Crystal, Space group, Case, Theory, Remark, Result
amorphous GaZnO_x (Ga/Zn = 5/1), -, "O atom (bonded to 3 Ga; 3.29 Å from the defect) at an O vacancy holding one H (charge +1; as H on metal; the missing O was bonded to 3 Ga; nearest metals Ga at 1.6 Å, Ga at 1.9 Å, Ga at 2.3 Å, Ga at 3.2 Å and Ga at 3.6 Å)", DFT-r2SCAN, such values missed their lab check; a learned potential made the glass; includes a lasting rearrangement of the glass, quadrupole coupling C_Q of ¹⁷O 5.40 MHz; field-gradient asymmetry η 0.40
amorphous InGaO_x (In/Ga = 1/1), -, hydroxyl's O at interstitial H (charge +1), LAK ΔSCF on r2SCAN geometries, a learned potential made the glass; some sites include a lasting rearrangement of the glass, scatter (1σ) of the core-level O 1s binding-energy shift (over 32 sites) 0.37 eV
interstitial oxygen near the interface between amorphous Al2O3 and the underlying amorphous InGaZnO4, -, "1.5 Å into the amorphous InGaZnO4 from interface 2, bonded to 1 In + 2 O at charge +2, bonded to 1 Al + 1 Ga + 1 In + 1 Zn at charge -2", HISS, one site in one model; a metastable level in HSE06; includes a wider rearrangement of the stack; not converged with the cell's size; its depth differs with its charge; the same calculation in HSE06 missed its lab check, transition level above valence band of amorphous InGaZnO4 (-1/-2) 1.52 eV
"Mg-Ge codoped zincblende GaN with 25% and 25% of the cations replaced, respectively", -, "0 GPa, Ga24Mg12Ge12N48 quasirandom supercell, single configuration", r2SCAN+rVV10, the same calculation in HSE06 missed its lab check, theoretical band gap (counting any defect levels) 1.56 eV
*Hf(NH2)Cl2 → *Hf(NH)Cl2 + *H on the Hf/N-terminated HfN(100) facet, -, -, RPBE//rev-vdW-DF2, this method puts whole depositions too far uphill, reaction energy (each species adsorbed separately) -0.44 eV
the aqueous cleavage of the Si-O bond of SiF3-OGa(OH)2(H2O) (a cluster model of a silicate of Ga) by HF, -, "3 further explicit waters, etchant at 1 mol/L, associative path", LC-ωPBE-D3(BJ)/SMD//B3LYP-D4, "this method missed its lab check; the change with temperature is unreliable; the metal has fewer neighbors than in many solids, so may react far more easily than its film; the metal may hold too few waters; forms with a further bridge, which can be much lower, were left out", "log10 of the Eyring rate per bond in s⁻¹ (80 °C, 1 mol/L of etchant) 7.2"
reaction Ni(iPr-dad)2* → Ni(CH3CH(CH3)NCHCHNC(CH3)CH3)(iPr-dad)* + H* on Ni(111), -, "iPr-dad: 1,4-diisopropyl-1,4-diazabutadiene", rev-vdW-DF2, "this method missed its lab check; the barrier may be far too high, as the path may not begin at the reactant's lowest pose", activation barrier from the adsorbed reactant 0.75 eV; energy of the transition state relative to the gas-phase reactant -2.24 eV
"CHCHCHCHC* → CHCHCHC* + CH* on HfSi(210) (Si-term., b < c < a)", -, -, RPBE//rev-vdW-DF2, not checked against measurements, reaction energy (each species adsorbed separately) 0.13 eV
HfO2/SiO2/Si(001), -, "Si atom (bonded to 1 F at 1.60 Å, 1 O at 1.62 Å and 2 Si at 2.33 to 2.34 Å; bonded to the added F; 0.5 Å into the Si from the Si/SiO2 interface at the channel's lower face) at a Si dangling bond (backed by two Si and one O) with added F (charge 0; 0.1 Å into the amorphous SiO2 from the Si/SiO2 interface at the channel's lower face) in a stack", DFT-HSE06, one small model of the interface, intrinsic-atomic-orbital (IAO) charge of Si (ground state) 1.15 e
a regular C-O bond near the interface of SiO2 on 4H-SiC(1-100), -, "0.4 Å into the amorphous SiO2 from interface 1, total charge 0, reaction: C-O + H2 → C-H + H-O", DFT-r2SCAN, one path at one site in one model; may include a change elsewhere in the stack; not checked against measurements, energy of the initial state relative to the neutral site alone and H2 in the gas 0.31 eV; energy of the transition state relative to the neutral site alone and H2 in the gas 2.70 eV; energy of the final state relative to the neutral site alone and H2 in the gas -1.28 eV
hexagonal BN, -, "complex of a vacant B site and a C-on-N substitution, at the measured lattice, charge -1, spin 1/2, about C1 symmetry, nucleus: B with 2 N at 1.40 to 1.45 Å and 1 C at 1.56 Å, 1.56 Å from the atom with the most spin", DD-PBE0 on HSE06 geometries, "a lower, rearranged state exists", isotropic ¹¹B hyperfine coupling a -17.5 MHz; axial ¹¹B hyperfine coupling b (A∥ = a + 2b) 3.36 MHz; quadrupole coupling eQVzz/h of ¹¹B 4.01 MHz; net spin on the atom (in its Voronoi cell) 0.070 electrons
the aqueous cleavage of the Cd-S bond of Cd(OH)(H2O)2-SH (a cluster model of CdS) by OH⁻, -, "3 further explicit waters, etchant at 1 mol/L, hydrolysis", ωB97M-V/C-PCM//B3LYP-D4, this method missed its lab check; includes the metal's uptake of water; the metal may hold too few waters, "Gibbs energy of the reactant complex relative to the separated reactants (25 °C) -43.7 kJ/mol; Gibbs energy of the transition state relative to the separated reactants (Cd-O forms and Cd-S breaks, 25 °C) 24.4 kJ/mol; Gibbs energy of the product complex relative to the separated reactants (25 °C) 20.0 kJ/mol"
bixbyite In2O3, #206, "complex of a Zn-on-In substitution and a Si-on-In substitution, charge 0, C1 symmetry, local vibrational mode: the 4th highest of 4 found about its light atoms, mainly a stretch of O-Si", DFT-r2SCAN, "its lab check passed, but had no case like this; the structure may be metastable in r2SCAN", harmonic wavenumber 712 cm-1; harmonic wavenumber (³⁰Si in place of ²⁸Si at the defect's Si) 707 cm-1; harmonic wavenumber (¹⁸O in place of ¹⁶O at an O 1.70 Å from the defect's Si) 697 cm-1
zinc-blende GaP, F-43m, "Hf on Ga's site, charge -1, spin 1, about C3v symmetry, nucleus: P with 3 Ga at 2.34 Å and 1 Hf at 2.48 Å, 2.48 Å from the atom with the most spin, mean of 3 alike", DFT-HSE06, the isotropic part lacks core polarization, isotropic ³¹P hyperfine coupling a -49.1 MHz; axial ³¹P hyperfine coupling b (A∥ = a + 2b) -0.67 MHz
β-Si3N4(0001) with 6.0 NH2 and 6.0 NH per nm², -, "surface N atom (bonded to H and Si, and to V of the adsorbate; donating an H bond to N; level with the adsorbate-free surface's top heavy atom) beside the adsorbed product of the step N-H* + VO(OiPr)3 → N-VO(OiPr)2* + iPrOH, coverage 0.67 per nm²", r2SCAN ΔSCF on r2SCAN+rVV10 geometries, "its lab check passed, but had no case like this; the product may have lower forms", "core-level N 1s binding energy (from the vacuum level of the adsorbate-free surface, calibrated to one measured line) 401.01 eV; core-level N 1s binding-energy shift (relative to the substrate's own line) 0.59 eV; initial-state part of the N 1s shift (relative to the substrate's own line) 0.75 eV; final-state (screening) part of the N 1s shift (relative to the substrate's own line) -0.16 eV"
(01-12) surface of InF3, -, "reaction In(SCH3)* + F* + CH3SH(g) → In(SCH3)2* + HF(g) at a top In atom (originally bonded to 6 F), 1.17 nm² slab cell", r2SCAN+rVV10, not checked against measurements, reaction energy of the ligand's uptake 0.08 eV
amorphous InGaZnO4, -, "H atom (neighbours Zn at 1.53 Å (which has 2 O); nearest O at 2.53 and 2.85 Å) at an O vacancy holding one H (charge 0; as H on metal; the missing O was bonded to 1 Ga and 2 Zn; nearest metals Zn at 1.8 Å, Ga at 1.9 Å, Zn at 2.0 Å, Zn at 2.7 Å and Zn at 3.3 Å)", LAK on r2SCAN geometries, not checked against measurements; a learned potential made the glass; it may ionize in a larger cell; this form is never the stable one in HSE06, isotropic ¹H hyperfine coupling 147 MHz; principal ¹H hyperfine value (smallest in size) 144 MHz; principal ¹H hyperfine value (middle in size) 145 MHz; principal ¹H hyperfine value (largest in size) 151 MHz
zirconium adatom on tungsten (211), -, -, r2SCAN+rVV10, this method missed its lab check on metal adatoms; the program warned about an electronic state; the slab's magnetism may be an artefact, adsorption energy from the free atom (negative if bound) -6.960 eV
3R-MoS2, #160, Ir-on-Mo substitution, DFT-HSE06, -, highest stable charge 1 e
CaMgSi2O6 with an amorphous structure, -, "reaction Si-O + NH3 → Si-NH2 + H-O of one molecule with one Si-O bond, at one 1.65 Å bond picked for a low product, with the attacked Si bonded to 4 O, and the leaving O to 1 Si and 2 Mg at angles of 113° and 125° to the bond, at the transition state", r2SCAN+rVV10, a learned potential made the glass, Bader charge of the attacked Si 3.19 e; Bader charge of the leaving O -1.52 e; Bader charge of the molecule's N -1.55 e; Bader charge of the transferred H 0.53 e
monoclinic ZrO2, P21/c, "Os on Zr's site, charge -3, spin 1/2, about C1 symmetry, nucleus: Zr with 7 O at 2.10 to 2.25 Å, 2.9 Å from the atom with the most spin", DFT-HSE06, not checked against measurements; this charge is never the stable one, quadrupole coupling eQVzz/h of ⁹¹Zr -27.3 MHz; field-gradient asymmetry η 0.35
GeSe with an amorphous structure, -, "reaction Ge-Se + H2 → Ge-H + H-Se of one molecule with one Ge-Se bond, one Ge–Se–Ge linkage of 86° picked for low TS energy, reacting bond 2.48 Å, with 2 Se and 2 Ge on the attacked Ge and 2 Ge on the leaving Se", r2SCAN+rVV10, "barely checked against measurements; a learned potential made the glass; probably about 0.2 eV too low, to judge by coupled cluster on molecules", transition-state energy (relative to the free gas and the empty glass) 0.93 eV; activation barrier (from the molecule's lowest state beside the bond) 0.91 eV
Ni(dmap) adsorbed on Al-terminated Ni2Al3(10-11), -, dmap: 1-dimethylamino-2-propoxide, r2SCAN+rVV10//rev-vdW-DF2, the same calculation in rev-vdW-DF2 missed its lab check, "formation energy (against Ni(s), CH4(g), H2O(g), NH3(g) and H2(g)) 2.18 eV"
"O vacancy–N complex in the interface region of SiO2 on Si(001), model no. 3", -, at a depth of 0.3 Å in the Si from interface 1, TASK, one site in one model; includes a wider rearrangement of the stack; its depth differs with its charge; the same calculation in HSE06 missed its lab check, transition level above valence band of Si (+1/-1) 0.21 eV
amorphous InZnO_x (In/Zn = 1/5), -, "Zn atom (bonded to 4 O; 3.66 Å from the defect) at interstitial H (charge -1; as H on metal; nearest metals Zn at 1.6 Å, Zn at 1.7 Å, Zn at 2.9 Å, Zn at 3.2 Å and Zn at 3.2 Å)", DFT-r2SCAN, "not checked against measurements; a learned potential made the glass; usually not the lowest form at this charge; includes a lasting rearrangement of the glass; without the cell's charged background, about 0.2 eV higher per unit of positive charge; with the core hole its sign may differ", initial-state Zn 1s binding-energy shift (relative to its element's mean in the defect-free film) -0.05 eV; initial-state Zn 1s binding-energy shift (relative to the same atom without the defect) -0.19 eV
an extra K atom in amorphous ZrB2, -, "relaxed from the largest voids, mean over sites", RPBE on r2SCAN geometries, the same calculation in r2SCAN missed its lab check; a learned potential made the glass; single hops understate the barrier to diffusion, barrier of the easiest single hop 2.83 eV; solution energy at the easiest hop's saddle (against bulk K) 7.26 eV
wurtzite AlN, -, "complex of a vacant Al site and an Y-on-Al substitution, charge -1, spin 1, about Cs symmetry, nucleus: Al with 4 N at 1.86 to 1.90 Å, 1.86 Å from the atom with the most spin, mean of 2 alike", PBEsol on HSE06 geometries, -, net spin on the atom (in its Voronoi cell) 0.002 electrons
H interstitial near the o-Hf0.5Zr0.5O2(100)/a-Al2O3 interface, -, "depth 6.4 Å in o-Hf0.5Zr0.5O2 (from interface 1), 1 O neighbours at q = +1, 1 Hf + 2 Zr neighbours at q = -1", HISS, "one site in one model; a metastable level in HSE06; the H stays a proton, with its electrons on the stack's own atoms; the same calculation in HSE06 missed its lab check", transition level above valence band of orthorhombic Hf0.5Zr0.5O2 (+1/0) 5.93 eV; transition level above valence band of orthorhombic Hf0.5Zr0.5O2 (0/-1) 3.15 eV
F elimination from adsorbed MoF6 to adsorbed MoF5 on Si-terminated Mo3Si(110) already carrying 14.8 F/nm², -, slab cell with a surface area of 1.35 nm², r2SCAN+rVV10//rev-vdW-DF2, "the same calculation in rev-vdW-DF2 missed its lab check on clean surfaces' barriers; the layer has a lower arrangement that the search missed; the saddle has no imaginary mode on a rigid slab; the surface itself rearranges; the layer rearranges into a higher form than its reference, and a lower one may exist; may include a further rebuilding of the surface; it binds differently on the clean surface", "energy of the transition state less that on the clean surface, both relative to the gas 0.99 eV"
amorphous In-Ga-Zn oxide (In:Ga:Zn = 1:3:2), -, "O atom (bonded to 2 Ga and 1 Zn at 1.86 to 1.99 Å), defect-free, quenched sample 6", DFT-r2SCAN, such values missed their lab check; a learned potential made the glass, quadrupole coupling C_Q of ¹⁷O 4.75 MHz; field-gradient asymmetry η 0.42
formation of acac* and O* from CH3C(O)2CHC(CH3)O* on the (100) surface of Ir, -, acac: acetylacetonate, rev-vdW-DF2, not checked against measurements, reaction energy (each species adsorbed separately) -0.33 eV
clean Al(111), -, "band of the Al-F stretch of F bonded to Al and Mo (the lower in wavenumber of 2 such; 3 modes per cell) at the reacting site after the step MoF6 → MoF5* + F*, 1.1 nm² per periodic cell", rev-vdW-DF2, not checked against measurements; the product may have lower forms, "infrared intensity (per cell, field normal to the surface) 3.2 km/mol"